Computed values

ordered Mg₀.₃₇₅Cd₀.₆₂₅Te (space group Pm), neutral V_{Mg} defect (site 2 of 3), 32-atom cell
functional: PBEsol
theoretical widest gap near the Fermi level: 1.098 eV
theoretical gap between filled and empty levels: 0.000 eV

Ir₈Mg₅Nb₂Pb (space group Fmm2), close pair
functional: r²SCAN+SOC
remark: doubtful: it includes the strain energy of another functional's geometry
interaction energy of the pair (negative for attraction): 0.783 eV

ordered Ga₀.₅Al₀.₅As₀.₅Sb₀.₅ (space group R3m), neutral Sb_{Al} defect (next to 3 As and 1 Sb), 32-atom cell
functional: r2SCAN
mean outward shift of the defect site's first shell of neighbours: 0.208 Å
largest shift of a host atom: 0.266 Å

PtSn₆Sr₂ (space group P-3m1)
functional: PBEsol
remark: without LO-TO splitting
highest zone-center phonon: 149 cm-1